Simulation summary

HSE run on HfO4Zr (P-1, no. 2), hafnium-site titanium (Ti_Hf), ordered alloy (remark: this charge state isn't settled) finished: shortest Ti–O separation, defect charge -2 = 2.14 Å, off-centre displacement of the Ti atom at charge -2 = 0.05 Å
r²SCAN run on ZnInGaO4 (R3m), Ti on Zn's site finished: shortest Ti–O separation, defect charge +2 = 1.86 Å, off-centre displacement of the Ti atom at charge +2 = 0.06 Å, shortest Ti–O separation, defect charge +1 = 1.91 Å, off-centre displacement of the Ti atom at charge +1 = 0.13 Å
r²SCAN run on argutite (GeO2), germanium-site titanium (Ti_Ge) finished: shortest Ti–O separation, defect charge 0 = 1.93 Å, off-centre displacement of the Ti atom at charge 0 = 0.00 Å
r²SCAN run on HfSiO4 (I41/amd), Ti on Hf's site finished: shortest Ti–O separation, defect charge -1 = 2.13 Å, off-centre displacement of the Ti atom at charge -1 = 0.00 Å, shortest Ti–O separation, defect charge -2 = 2.12 Å, off-centre displacement of the Ti atom at charge -2 = 0.16 Å